When AlBaSn [P-6m2, no. 187] is calculated with DFT-PBEsol, the N(E) within ~0.2 eV of EF is 0.521 states/eV per atom, the mean carrier speed at the Fermi energy is 4.853 10⁵ m/s, the Voigt–Reuss–Hill shear modulus is 30.11 GPa, the E_VRH is 72.64 GPa, the C11 is 95.77 GPa and the C12 is 31.28 GPa.